O3-lithium cobalt oxide by DD-r2SCANH → computed energy gap 4.42 eV
Au2In22Ge9S44 [P-1] by r2SCANh → computed energy gap 0.08 eV
Ac2SnO [P3121] by r²SCAN → computed energy gap 0.33 eV
Ga2AlP3 [Cc] by r²SCAN → computed energy gap 1.91 eV
Sr4SnO6 [R-3c] by evGW0 → computed energy gap 5.55 eV
NaNH₃I [P2₁/m] by HSE → computed energy gap 4.61 eV
W₃₀TaN₄₈ [P3̄1m] by r²SCAN → computed energy gap 0.00 eV
Ta₃ZnS₆ [P2₁/m] by GGA-PBEsol → computed energy gap 0.00 eV